Simulation summary

BiO3Sr [No. 14] by r2SCAN => centre of the most intense infrared absorption band 249 cm^-1, integrated molar absorption coefficient of the strongest IR band 630 km/mol, summed IR intensity ΣI_IR 5089 km/mol, highest LO frequency of the IR-active modes 540 cm^-1
CuAu-type InMg by r2SCAN => ħω_p,a 9.9 eV, ħω_p,c 9.1 eV
AlO6RuSr [No. 149], at 300 K by r2SCAN => phonon frequency below which 50% of the heat is carried for a grain size of 100 nm 67 cm^-1, phonon frequency below which 90% of the heat is carried for a grain size of 100 nm 233 cm^-1
barium orthophosphate [No. 166] by r2SCAN => static εr 14
FrK2Au3Bi2 [R-3m] by r2SCAN+rVV10 => one-dimensional rms displacement of Fr atoms at 298 K 0.164 Å, one-dimensional rms displacement of K atoms at 298 K 0.167 Å, one-dimensional rms displacement of Au atoms at 298 K 0.192 Å, one-dimensional rms displacement of Bi atoms at 298 K 0.147 Å
calcium tungsten oxide [No. 88], at 300 K by r2SCAN => lattice thermal conductivity 2.8 W/mK, κL (isotopically pure) 2.8 W/mK, lattice thermal conductivity κL for 100 nm grains 2.4 W/mK, lattice thermal diffusivity 1.2 mm²/s, volumetric specific heat at constant volume 2.40 MJ/(m³ K), specific-heat-weighted anharmonic phonon linewidth in percent of frequency 2.8 [experiment: thermal conductivity 4.6 W/(m K) (single crystal)]
Bi2ClO4Pr [No. 123], at 300 K by r2SCAN => κL along a in a single 100 nm grain 5.8 W/mK, phonon thermal conductivity in the b direction inside one 100 nm grain 5.8 W/mK, c-axis lattice thermal conductivity of a single 100 nm grain 0.80 W/mK
Ge3O8Zn2 [No. 12] by r2SCAN => static εr 11